Calculated properties

According to r2SCAN+SOC, C5H5BBrF4N in C2/c has a valence-band spin-splitting energy of 0.00 meV, a VB spin-splitting coefficient α of 0.00 eV Å, a conduction-band spin splitting of 0.00 meV and a spin-splitting coefficient α for conduction electrons of 0.00 eV Å.
According to r2SCAN+SOC, SrSnWO6 in P-31c has a valence-band spin-splitting energy of 0.00 meV, a VB spin-splitting coefficient α of 0.00 eV Å, a conduction-band spin splitting of 0.00 meV and a spin-splitting coefficient α for conduction electrons of 0.00 eV Å.
According to r2SCAN+SOC, CuGa2AsS2 in I-4m2 has a valence-band spin-splitting energy of 0.00 meV, a conduction-band spin splitting of 0.00 meV and a spin-splitting coefficient α for conduction electrons of 0.17 eV Å.
According to r2SCAN+SOC, C28H40NiO2P2 in P-1 has a valence-band spin-splitting energy of 0.00 meV, a VB spin-splitting coefficient α of 0.00 eV Å, a conduction-band spin splitting of 0.00 meV and a spin-splitting coefficient α for conduction electrons of 0.00 eV Å.
At the r2SCAN+SOC level, C14H18ClNO3 in P-1 shows a valence-band spin-splitting energy of 0.00 meV, a VB spin-splitting coefficient α of 0.00 eV Å, a conduction-band spin splitting of 0.00 meV and a spin-splitting coefficient α for conduction electrons of 0.00 eV Å.
At the r2SCAN+SOC level, Tl2Ni3Se4 in Fmmm shows a valence-band spin-splitting energy of 0.00 meV, a VB spin-splitting coefficient α of 0.00 eV Å, a conduction-band spin splitting of 0.00 meV and a spin-splitting coefficient α for conduction electrons of 0.00 eV Å.
At the r2SCAN+SOC level, AgIn2SbO6 in R3 shows a valence-band spin-splitting energy of 110 meV, a conduction-band spin splitting of 0.00 meV and a spin-splitting coefficient α for conduction electrons of 0.06 eV Å.
According to r2SCAN+SOC, C7H5AgN4 in P2_1/c has a valence-band spin-splitting energy of 0.00 meV, a VB spin-splitting coefficient α of 0.00 eV Å, a conduction-band spin splitting of 0.00 meV and a spin-splitting coefficient α for conduction electrons of 0.00 eV Å.
According to r2SCAN+SOC, C15H10BrFO in P-1 has a valence-band spin-splitting energy of 0.00 meV, a VB spin-splitting coefficient α of 0.00 eV Å, a conduction-band spin splitting of 0.00 meV and a spin-splitting coefficient α for conduction electrons of 0.00 eV Å.
At the r2SCAN+SOC level, CsNaCeS3 in P2_1/m shows a valence-band spin-splitting energy of 0.00 meV, a VB spin-splitting coefficient α of 0.00 eV Å, a conduction-band spin splitting of 0.00 meV and a spin-splitting coefficient α for conduction electrons of 0.00 eV Å.
At the r2SCAN+SOC level, Tl2SnF4 in P2_1/m shows a valence-band spin-splitting energy of 0.00 meV, a VB spin-splitting coefficient α of 0.00 eV Å, a conduction-band spin splitting of 0.00 meV and a spin-splitting coefficient α for conduction electrons of 0.00 eV Å.
According to r2SCAN+SOC, Rb2PtI4Cl2 in C2/m has a valence-band spin-splitting energy of 0.00 meV, a VB spin-splitting coefficient α of 0.00 eV Å, a conduction-band spin splitting of 0.00 meV and a spin-splitting coefficient α for conduction electrons of 0.00 eV Å.
According to r2SCAN+SOC, Ta3SeBr6Cl in P3m1 has a valence-band spin-splitting energy of 9 meV, a VB spin-splitting coefficient α of 0.09 eV Å, a conduction-band spin splitting of 20 meV and a spin-splitting coefficient α for conduction electrons of 0.12 eV Å.
According to r2SCAN+SOC, Cs3Hg2Br7 in Cmmm has a valence-band spin-splitting energy of 0.00 meV, a VB spin-splitting coefficient α of 0.00 eV Å, a conduction-band spin splitting of 0.00 meV and a spin-splitting coefficient α for conduction electrons of 0.00 eV Å.
According to r2SCAN+SOC, BaReO4Cl in Pmn2_1 has a valence-band spin-splitting energy of 0.00 meV and a conduction-band spin splitting of 0.00 meV.
According to r2SCAN+SOC, Ag2HfBr6 in R-3 has a valence-band spin-splitting energy of 0.00 meV, a VB spin-splitting coefficient α of 0.00 eV Å, a conduction-band spin splitting of 0.00 meV and a spin-splitting coefficient α for conduction electrons of 0.00 eV Å.